{"compound": "As3In4Sb", "space_group": "P-43m", "method": "GGA-PBEsol", "formation energy from the elements [eV per atom]": -0.15}
{"compound": "Al2InO6Sc", "space_group": "P2_1/c", "method": "MACE-MPA-0 (machine-learned potential)", "formation energy from the elements [eV per atom]": -2.75}
{"compound": "IrO4Ti", "space_group": "Cmmm", "method": "r2SCAN+D3(BJ)-ATM", "formation energy from the elements [eV per atom]": -2.08}
{"compound": "MoSi2-type CuHf2", "method": "GGA-PBE", "formation energy from the elements [eV per atom]": -0.16}
{"compound": "YInSc3N5", "space_group": "Cm", "method": "GGA-PBEsol", "formation energy from the elements [eV per atom]": -1.56}
{"compound": "BrCl3Cs2Li2", "space_group": "P-4m2", "method": "revPBE+D3(BJ)", "formation energy from the elements [eV per atom]": -2.05}
{"compound": "tetragonal iron telluride", "method": "MACE-MPA-0 (machine-learned potential)", "remark": "doubtful: it includes the strain energy of another functional's geometry", "formation energy from the elements [eV per atom]": -0.04}
{"compound": "CdMgO4Zn2", "space_group": "R3m", "method": "SCAN", "formation energy from the elements [eV per atom]": -1.82}
{"compound": "As4Fe3Li4MnO16", "space_group": "Pm", "method": "r²SCAN", "remark": "not the ground state", "formation energy from the elements [eV per atom]": -1.70}
{"compound": "Al6In2S3Se3Te2", "space_group": "P3m1", "method": "PBE+D3(BJ)", "formation energy from the elements [eV per atom]": -0.54}
{"compound": "C2N3Nb2W3", "space_group": "P3m1", "method": "GGA-PBEsol", "formation energy from the elements [eV per atom]": -0.60}
{"compound": "AlIn3N4", "space_group": "P3m1", "method": "PBE+D3(BJ)", "formation energy from the elements [eV per atom]": -0.29}